Simulation summary

We ran HISS on Pd4Cu3Ga2 (space group P-3m1) and found that its electronic density of states near the Fermi level (within about 0.2 eV) is 0.158 states/eV per atom.
We ran optB88-vdW on the (110) surface of La5YAg4 (space group P4/mmm) (10.6 Å film) and found that its electronic density of states near the Fermi level (within about 0.2 eV) is 1.398 states/eV per atom.